Within PET-MAD-S 1.6+D3(BJ) (machine-learned potential), monoclinic ordered Ga₀.₆Al₀.₄Sb (space group No. 5) is found to have an average volume per atom of 28.7 Å^3/atom. Within r²SCAN, the (110) facet of monoclinic FeAuSb₄ (space group No. 10) (12.5 Å thin film) is found to have a density of states N(E) averaged over approximately E_F ± 0.2 eV of 0.277 states/eV per atom. Within PBEsol, monoclinic In₃NAsSb (space group No. 8) is found to have an average volume per atom of 24.9 Å^3/atom. orthorhombic Sc₄BiTe₃ (space group No. 25) was studied in r²SCAN, where its unit-cell edge length a equals 4.222 angstrom, its lattice parameter b equals 6.812 angstrom, its unit-cell parameter c equals 7.310 angstrom, its calculated density equals 6.094 g/cm3, its ⟨d_NN⟩ equals 2.969 angstrom and its average distance d_avg from Bi to the 6 nearest atoms equals 2.971 angstrom. Within HSE06, Sb substituting for Sn (site 3 of 3) in PdSn4 (space group C2/m) (1 in 24) is found to have a substitution energy E_sub of 0.10 eV. trigonal NaSr₂Ta₃O₉ (space group No. 164) was studied in r²SCAN, where its density of states N(E) averaged over approximately E_F ± 0.4 eV equals 0.194 states/eV per atom. Within PBEsol, neutral Mn_Ga in hexagonal Mn₄ZnGaC₂ (space group No. 187) (vs. pure elements, 32 atoms/cell) is found to have a formation enthalpy of 1.42 eV. tetragonal Ru₂PtGa₃ (space group No. 123) was studied in HSE06 (remark: doubtful: it includes the strain energy of another functional's geometry), where its formation enthalpy equals -0.61 eV atom⁻¹. Within HSE12s, the (101) surface of RbAuS2 (space group P4/mbm) (14.5 Å film) is found to have a calculated E_g of 1.82 eV. Within r2SCAN+rVV10, the (001) facet of orthorhombic WNiSi (space group No. 62) (10.4 Å thin film) is found to have a density of states N(E) averaged over approximately E_F ± 0.2 eV of 0.565 states/eV per atom. P substituting for N (site 2 of 8) in W2Mo5CrN8 (space group P3m1) (12.5% P) was studied in rMS-RPBEl, where its density of states N(E) averaged over approximately E_F ± 0.4 eV equals 0.452 states/eV per atom. tetragonal Pb₂CdSnTe₄ (space group No. 99) was studied in HSE06, where its density of states N(E) averaged over approximately E_F ± 0.4 eV equals 0.059 states/eV per atom.